Simulation summary

SnSi11 (C222), neutral Li interstitial, 48-atom cell, Si-rich by DFT-LDA (remark: doubtful: it includes the strain energy of another functional's geometry) => defect formation energy -0.23 eV
MgWPd6 (P4/mmm, #123), neutral magnesium vacancy, relative to the pure elements, supercell of 32 atoms by r²SCAN-L (remark: doubtful: it includes the strain energy of another functional's geometry) => defect formation energy 2.54 eV